DFT results

DFT (r2SCAN) predicts that Nb5Ni (space group Cmmm, No. 65) (-2% isotropic strain within the (001) plane) has a maximum distance from Ni to its first-shell neighbors of 3.376 angstrom and a strain along the (001) plane normal of 2.203 %.